First-principles data

compound & space group & system & method & remark & result & lab value \\
\hline
Hf$_2$CuZnSi$_4$ & P$\bar{4}$m2, #115 & - & PET-OMAD-S (machine-learned potential) & - & lowest optical phonon at the zone centre (negative if imaginary) 99.27 cm⁻¹ & - \\
YGaAl$_2$N$_4$ & Pm, #6 & - & DFT-PBEsol & - & lowest optical phonon at the zone centre (negative if imaginary) 118.2 cm⁻¹; mean electronic relative permittivity 5.829; long-wavelength refractive index (mean over directions) 2.414 & - \\
ordered Hf$_{0.25}$Zr$_{0.75}$O$_2$ & Pmm2, #25 & +3% biaxial (010) strain at constant perpendicular cell length & DFT-PBE & - & lowest optical phonon at the zone centre (negative if imaginary) -74.69 cm⁻¹ & - \\
carbon (C) & R$\bar{3}$m, #166 & - & PBE+rVV10L & - & lowest optical phonon at the zone centre (negative if imaginary) 10.29 cm⁻¹ & - \\
RuCo & Pm & - & SevenNet-l3i5 (machine-learned potential) & - & lowest optical phonon at the zone centre (negative if imaginary) 50.97 cm⁻¹ & - \\
Na$_2$CuBiF$_6$ & P4/mmm, #123 & - & PET-MAD-S 1.6 (machine-learned potential) & - & lowest optical phonon at the zone centre (negative if imaginary) -106.6 cm⁻¹ & - \\
ordered Sn$_{0.1}$Si$_{0.4}$Ge$_{0.5}$ & I$\bar{4}$m2, #119 & -2.4% (001) biaxial strain & GFN1-xTB (tight binding) & - & lowest optical phonon at the zone centre (negative if imaginary) 33.94 cm⁻¹ & - \\
Li4H3O3Br & P21/m & - & DFT-PBE & - & lowest optical phonon at the zone centre (negative if imaginary) 59.49 cm⁻¹; mean electronic relative permittivity 2.414; long-wavelength refractive index (mean over directions) 1.554 & - \\
FeCoB$_2$ & Imma, #74 & - & PET-OMat-S (machine-learned potential) & - & lowest optical phonon at the zone centre (negative if imaginary) 175.0 cm⁻¹ & - \\
Hg$_4$CdSeTe$_4$ & I$\bar{4}$, #82 & - & Stillinger-Weber (force field) & - & lowest optical phonon at the zone centre (negative if imaginary) 52.52 cm⁻¹ & - \\
zinc-blende indium arsenide & - & +2% uniaxial deformation along [111], cell otherwise fixed & PET-MAD-S 1.6+D3(BJ) (machine-learned potential) & - & lowest optical phonon at the zone centre (negative if imaginary) 203.6 cm⁻¹ & - \\
tetragonal silicon disulfide & - & -0.8% (001) biaxial strain & DFT-PBE & - & lowest optical phonon at the zone centre (negative if imaginary) 112.9 cm⁻¹; mean electronic relative permittivity 5.108; long-wavelength refractive index (mean over directions) 2.260; birefringence (extraordinary less ordinary index) 0.044 & - \\
Hg8Se2Te3S3 & Pm & - & MACE-MPA-0 (machine-learned potential) & - & lowest optical phonon at the zone centre (negative if imaginary) 18.13 cm⁻¹ & - \\
HgCd2SeTe2 & I-4m2 & on the lattice of HgZn2SeTe2 & PBEsol+D3(BJ) & - & lowest optical phonon at the zone centre (negative if imaginary) -27.37 cm⁻¹ & - \\
BaCaSn2O6 & P4/mmm & - & rigid-ion Morse (force field) & - & lowest optical phonon at the zone centre (negative if imaginary) -42.32 cm⁻¹ & - \\
beta-Zr$_2$N$_2$S & - & +2.25% shear, axes [1$\bar{1}$00] and [11$\bar{2}$0] & DFT (r2SCAN) & - & lowest optical phonon at the zone centre (negative if imaginary) 68.46 cm⁻¹; mean electronic relative permittivity 8.589; long-wavelength refractive index (mean over directions) 2.931 & - \\
IrSi$_2$ & Fm$\bar{3}$m, #225 & uniaxial [001] strain of +1.2% & DFT-PBEsol & - & lowest optical phonon at the zone centre (negative if imaginary) 267.7 cm⁻¹ & - \\
CdBe$_3$F$_8$ & C2/m, #12 & - & DFT-PBEsol & - & lowest optical phonon at the zone centre (negative if imaginary) -366.6 cm⁻¹; mean electronic relative permittivity 2.478; long-wavelength refractive index (mean over directions) 1.574 & - \\
ordered Hf$_{0.5}$Ti$_{0.5}$B$_2$ & P6/mmm, #191 & uniaxial [0001] strain of +3.6% & MACE-MPA-0 (machine-learned potential) & - & lowest optical phonon at the zone centre (negative if imaginary) 181.9 cm⁻¹ & - \\
Nb3V3Ru2 & R3m & - & PET-OMat-S (machine-learned potential) & - & lowest optical phonon at the zone centre (negative if imaginary) 133.8 cm⁻¹ & - \\
ordered InP$_{0.5}$As$_{0.5}$ & P$\bar{4}$m2, #115 & uniaxial [001] strain of +3% & DFT (LDA) & - & lowest optical phonon at the zone centre (negative if imaginary) 57.36 cm⁻¹ & - \\
NiAs-type RhBi & - & - & AM05 & doubtful: differences from other cells or methods may come from unequal k-meshes, smearings or other settings & lowest optical phonon at the zone centre (negative if imaginary) 100.9 cm⁻¹ & - \\
cubic K3Sb & Fm-3m & at 1 GPa & DFT (r2SCAN) & - & lowest optical phonon at the zone centre (negative if imaginary) 71.92 cm⁻¹ & - \\
Nb$_3$Hf$_2$C$_2$N$_3$ & Imm2, #44 & - & MACE-MPA-0 (machine-learned potential) & - & lowest optical phonon at the zone centre (negative if imaginary) 51.93 cm⁻¹ & - \\
Pb$_2$TiNbO$_6$ & P4/mmm, #123 & - & MACE-MPA-0 (machine-learned potential) & - & lowest optical phonon at the zone centre (negative if imaginary) -71.96 cm⁻¹ & - \\
Sr$_2$ZrCN$_4$ & C2/m, #12 & - & PET-MAD-S 1.6 (machine-learned potential) & - & lowest optical phonon at the zone centre (negative if imaginary) -951.4 cm⁻¹ & - \\
hieratite (potassium hexafluorosilicate) & - & - & DFT-PBEsol & - & lowest optical phonon at the zone centre (negative if imaginary) 44.12 cm⁻¹; mean electronic relative permittivity 1.918; long-wavelength refractive index (mean over directions) 1.385; birefringence (extraordinary less ordinary index) 0.000 & refractive index = 1.3391 (I1_1 type, at 589 nm) \\
ordered Mg$_{0.75}$Zn$_{0.25}$O & C2/m, #12 & +1.5% biaxial (001) strain at constant perpendicular cell length & PET-OMat-S (machine-learned potential) & - & lowest optical phonon at the zone centre (negative if imaginary) 129.1 cm⁻¹ & - \\
PZT 50/50 (Pb$_2$ZrTiO$_6$) & P4/mmm, #123 & P4/mmm before relaxation & SevenNet-l3i5 (machine-learned potential) & - & lowest optical phonon at the zone centre (negative if imaginary) -291.5 cm⁻¹ & - \\
antiperovskite Ca3PbO & Pm-3m & - & DFT-PBEsol & doubtful & lowest optical phonon at the zone centre (negative if imaginary) 99.21 cm⁻¹ & - \\
GaIn$_3$P$_2$Sb$_2$ & R3m, #160 & - & SevenNet-l3i5 (machine-learned potential) & - & lowest optical phonon at the zone centre (negative if imaginary) 27.13 cm⁻¹ & - \\
BaLa$_3$As$_3$S & P$\bar{6}$m2, #187 & - & MACE-MPA-0 (machine-learned potential) & - & lowest optical phonon at the zone centre (negative if imaginary) 45.92 cm⁻¹ & - \\